{"formula": "TiNbMoSi5", "sg": "P4/mmm", "xc": "GGA-PBEsol", "remark": "without LO-TO splitting", "top zone-centre optical mode [cm⁻¹]": 350}
{"formula": "WTi₃C₂As₂", "sg": "No. 156", "xc": "PET-OMat-S (machine-learned potential)", "remark": "without LO-TO splitting", "top zone-centre optical mode [cm⁻¹]": 626}
{"formula": "Cu₂AgAsTe₄", "sg": "No. 121", "case": "(001)-plane biaxial strain: +1.6%, cell clamped out of plane", "xc": "PET-OMAD-S (machine-learned potential)", "remark": "without LO-TO splitting", "top zone-centre optical mode [cm⁻¹]": 187}
{"formula": "F", "sg": "No. 69", "case": "under an applied pressure of 2 GPa", "xc": "r2SCAN+D3(BJ)", "remark": "without LO-TO splitting", "top zone-centre optical mode [cm⁻¹]": 1031}